Calculated properties

At the r²SCAN level, a complex of a gallium monovacancy and a zinc dopant on a gallium site in zinc-blende gallium monoarsenide (total magnetic moment 1 μB for q = -1 and 0 μB for q = -2) (remark: the same atoms are lower as another defect; the spin is unsure; the pair isn't bound at some charges; this method missed its lab check) shows a (-/2-) CTL above the VBM of 0.29 eV and a (-/2-) CTL below the CBM of 0.66 eV. At the HSE level, Br on Te's site in 2H-MoTe2 [P63/mmc] (remark: this method missed its lab check) shows a (+/0) CTL above the VBM of 0.77 eV, a donor ionization energy (+/0) of 0.44 eV, an acceptor ionization energy (0/-) of 1.08 eV and a (0/-) CTL below the CBM of 0.12 eV. At the HSE level, a gadolinium dopant on a zirconium site in hafnium zirconate (HfZrO4) [Cmmm, orthorhombic] (remark: the host's gap may be too narrow; not checked against measurements; 4f levels left out) shows a (+/-) CTL above the VBM of 0.44 eV. According to DD-RSH-CAM, a phosphorus dopant on an aluminum site in Ga7AlAs8 [F-43m, cubic] (alloy with an ordered atomic arrangement) (remark: spin-orbit coupling matters here, and is left out; a charge may not be stable) has an acceptor ionization energy (0/-) of 1.62 eV and a (0/-) CTL below the CBM of 0.09 eV. According to HSE, a complex of substitutional tellurium and substitutional gallium in diamond cubic elemental silicon (total magnetic moment 0 μB for q = +1 and 1 μB for q = 0) (remark: depends on the cell's size) has a (+/0) CTL above the VBM of 1.08 eV and a donor ionization energy (+/0) of 0.06 eV. According to DD-RSH-CAM, platinum in an interstitial position in wurtzite beryllium monoxide [P6_3mc, hexagonal] (remark: a lower state may be missing; spin-orbit coupling matters here, and is left out; less sure for a partly filled d or f shell; the host's gap may be too wide; this method missed its lab check) has a (+/0) CTL above the VBM of 4.98 eV, a donor ionization energy (+/0) of 6.68 eV, a (0/2-) CTL above the VBM of 8.27 eV, a (0/2-) CTL below the CBM of 3.40 eV, a (2-/4-) CTL above the VBM of 10.07 eV and a (2-/4-) CTL below the CBM of 1.59 eV. According to HSE, La on Zr's site next to N on O's site in monoclinic ZrO2 [P21/c] (in its lowest form at each charge) (remark: its two charges lie on unlike sites or axes; not checked against measurements) has a (+/0) CTL above the VBM of 2.09 eV, a pressure coefficient of the (+1/0) transition level relative to the valence band maximum of -8 meV/GPa and a pressure coefficient of the depth of the (+1/0) charge transition level below the conduction band edge of 4 meV/GPa. According to DD-r2SCAN, an arsenic dopant on an aluminum site in wurtzite aluminium nitride (total magnetic moment 0 μB for q = 0 and 1 μB for q = -1) (remark: one charge is never the lowest (negative U)) has an acceptor ionization energy (0/-) of 5.12 eV and a (0/-) CTL below the CBM of 1.53 eV.